a (100)-oriented orthorhombic Cd4ZnTe5 surface (Imm2) (4.6 Å thin film) was studied in DFT (PBE), where its ionization potential (IP) equals 5.41 eV. Within HSE06@PBE, a (100)-oriented tetragonal HfO2 surface (P42/nmc) (3.5 Å thin film) is found to have an ionization potential (IP) of 7.30 eV.